{"compound": "ZrH3", "space_group": "Pm-3n, #223", "method": "r2SCAN", "shear elastic modulus [GPa]": 71, "Young's modulus of elasticity [GPa]": 183}
{"compound": "R-3c LaAlO3(10-14) on I-42d CuInS2(110)", "method": "r2SCAN+rVV10 with HSE06 band edges", "valence band offset ΔE_v (positive if lower in CuInS2) [eV]": -2.51, "conduction band offset ΔE_c (positive if lower in CuInS2) [eV]": 1.54}
{"compound": "Ta2N3F", "space_group": "C2/m, #12", "method": "r2SCAN", "shear elastic modulus [GPa]": 43, "Young's modulus of elasticity [GPa]": 119}
{"compound": "B6P (10-11) [R-3m] deposited on Zn2SnO4 (010) [Imma] [spinel (110)]", "method": "r2SCAN+rVV10 with HSE06 band edges", "valence band offset ΔE_v (positive if lower in Zn2SnO4) [eV]": 1.78, "conduction band offset ΔE_c (positive if lower in Zn2SnO4) [eV]": 2.16}